Crystal; Symmetry; Method; Result
CaIr4Sn6; #121; r2SCAN; DOS(EF) (with SOC) 0.18 per eV per atom
Y2PtGa10; I4/mmm; r2SCAN; DOS(EF) (with SOC) 0.21 per eV per atom
Ti2Fe2Pt2GaAl; P-4m2; r2SCAN; DOS(EF) (with SOC) 0.33 per eV per atom
NpPd2Si2; #139; r2SCAN; DOS(EF) (with SOC) 0.58 per eV per atom
Hf4AuC2As; #187; r2SCAN; DOS(EF) (with SOC) 0.41 per eV per atom
V2AuAl; #139; r2SCAN; DOS(EF) (with SOC) 0.49 per eV per atom
TiVSb; #139; r2SCAN; DOS(EF) (with SOC) 0.63 per eV per atom
HfCrZn4; #216; r2SCAN; "DOS(EF) (with SOC) 0.64 per eV per atom; cohesive energy including spin-orbit coupling 2.70 eV/atom"
ScNiIrIn; F-43m; r2SCAN; DOS(EF) (with SOC) 0.59 per eV per atom
Zr2SbS; R3m; r2SCAN; DOS(EF) (with SOC) 0.59 per eV per atom
LiYbNb2O6F; #119; r2SCAN; DOS(EF) (with SOC) 0.54 per eV per atom
YPtSi2; Cmcm; r2SCAN; "DOS(EF) (with SOC) 0.30 per eV per atom; cohesive energy including spin-orbit coupling 5.68 eV/atom"
Eu2Ir2O7; #227; r2SCAN; DOS(EF) (with SOC) 1.09 per eV per atom
AgSnP14; #62; r2SCAN; DOS(EF) (with SOC) 0.25 per eV per atom
TaRuRhAl; F-43m; r2SCAN; "DOS(EF) (with SOC) 0.65 per eV per atom; cohesive energy including spin-orbit coupling 6.37 eV/atom"
UCu4Ag; F-43m; r2SCAN; DOS(EF) (with SOC) 0.74 per eV per atom
Ta2Al3; #12; r2SCAN; "DOS(EF) (with SOC) 0.39 per eV per atom; cohesive energy including spin-orbit coupling 5.43 eV/atom"
Co3Ni2Ir2; #12; r2SCAN; "DOS(EF) (with SOC) 0.79 per eV per atom; cohesive energy including spin-orbit coupling 5.10 eV/atom"
Pt5Bi2; C2/c; r2SCAN; DOS(EF) (with SOC) 0.52 per eV per atom
LaNi2Sb2; #129; r2SCAN; DOS(EF) (with SOC) 0.43 per eV per atom
Y3PdTe2; #12; r²SCAN+rVV10; DOS(EF) (with SOC) 0.56 per eV per atom
SrPd9Pt3; #12; r2SCAN; DOS(EF) (with SOC) 1.08 per eV per atom
Y3ScSb2; #72; r²SCAN+rVV10; DOS(EF) (with SOC) 0.63 per eV per atom
ScCuAuGa; #216; r2SCAN; DOS(EF) (with SOC) 0.36 per eV per atom